Simulation summary

## KAg2VO4 in I-42m
HSE06 results
calculated bandgap: 2.79 eV